With r²SCAN, we obtain for La2Pt4InGa3 (P-4m2) a Re εr at 633 nm wavelength of -3.7 and an ε2 at 633 nm of 13.
Calculations on Mg2IrGe2 (C2/m, monoclinic) with r²SCAN yield a Re εr at 633 nm wavelength of -1.8 and an ε2 at 633 nm of 16.
With r²SCAN, we obtain for Mg2Ti4CN (P-3m1, trigonal) a Re εr at 633 nm wavelength of -0.59 and an ε2 at 633 nm of 15.
Calculations on La2Cu2Ga (Cmmm, orthorhombic) with r²SCAN yield a Re εr at 633 nm wavelength of -4.1 and an ε2 at 633 nm of 19.
Calculations on NbPt6Al (P4/mmm, tetragonal) with r²SCAN yield a Re εr at 633 nm wavelength of 14 and an ε2 at 633 nm of 33.
Calculations on Sc3AgZn8 (R3m) with r²SCAN yield a Re εr at 633 nm wavelength of -10 and an ε2 at 633 nm of 17.
With r²SCAN, we obtain for CuAgAl (C2/m) a Re εr at 633 nm wavelength of -6.7 and an ε2 at 633 nm of 22.
With r²SCAN, we obtain for YCuAl2 (R-3m, rhombohedral) a Re εr at 633 nm wavelength of 0.74 and an ε2 at 633 nm of 20.
Calculations on CaIr2Al2 (P4/nmm) with r²SCAN yield a Re εr at 633 nm wavelength of 0.38 and an ε2 at 633 nm of 21.
Calculations on La4Ni2Ag5 (P2/m, monoclinic) with r²SCAN yield a Re εr at 633 nm wavelength of -4.0 and an ε2 at 633 nm of 16.
With r²SCAN, we obtain for Zr3Ga (Pm-3m, cubic) a Re εr at 633 nm wavelength of -1.4 and an ε2 at 633 nm of 20.
Calculations on MgPd2Cu2 (C2/m, monoclinic) with r²SCAN yield a Re εr at 633 nm wavelength of -7.1 and an ε2 at 633 nm of 14.
Calculations on Pt3InGa2 (P21/m) with r²SCAN yield a Re εr at 633 nm wavelength of -0.38 and an ε2 at 633 nm of 17.
Calculations on NiSe2Br (C2/m, monoclinic) with r²SCAN+rVV10 yield a Re εr at 633 nm wavelength of 0.62 and an ε2 at 633 nm of 16.
With r²SCAN+rVV10, we obtain for La3Se2S (I4/mmm) a Re εr at 633 nm wavelength of -2.0 and an ε2 at 633 nm of 2.2.
With r²SCAN, we obtain for Ni4Zn3Al (P4/mmm, tetragonal) a Re εr at 633 nm wavelength of -7.7 and an ε2 at 633 nm of 13.
Calculations on InTaS2 (P63/mmc, hexagonal) with r²SCAN+rVV10 yield a Re εr at 633 nm wavelength of 3.8 and an ε2 at 633 nm of 7.5.
With r²SCAN, we obtain for UIr2 (Fd-3m) a Re εr at 633 nm wavelength of -0.86 and an ε2 at 633 nm of 36.
Calculations on Y2Zn3Ga4Al (P-4m2, tetragonal) with r²SCAN yield a Re εr at 633 nm wavelength of 4.7 and an ε2 at 633 nm of 27.
With r²SCAN, we obtain for HfCu6Zn6 (Immm, orthorhombic) a Re εr at 633 nm wavelength of -15 and an ε2 at 633 nm of 15.
Calculations on Pd8AuAl2 (Immm) with r²SCAN yield a Re εr at 633 nm wavelength of -8.2 and an ε2 at 633 nm of 20.
Calculations on LaPd5 (P6/mmm, hexagonal) with r²SCAN yield a Re εr at 633 nm wavelength of -2.3 and an ε2 at 633 nm of 23.
With r²SCAN, we obtain for V2Mo2C3 (C2/m, monoclinic) a Re εr at 633 nm wavelength of 0.82 and an ε2 at 633 nm of 22.
With r²SCAN, we obtain for YMgPd4Ga2 (P4/mmm, tetragonal) a Re εr at 633 nm wavelength of -2.8 and an ε2 at 633 nm of 10.